[DFT (r2SCAN)] a-In-Zn-O (cation ratio In:Zn = 1:2), In atom (bonded to 5 O; 2.98 Å from the defect) at interstitial H (charge +1; as a hydroxyl; nearest metals Zn at 2.5 Å, In at 2.6 Å, Zn at 2.6 Å, Zn at 2.6 Å and In at 3.0 Å) (remark: such values missed their lab check, which had only other elements; a learned potential made the glass; includes a lasting rearrangement of the glass): quadrupole coupling constant C_Q of ¹¹⁵In = 158 MHz, electric field gradient asymmetry parameter = 0.26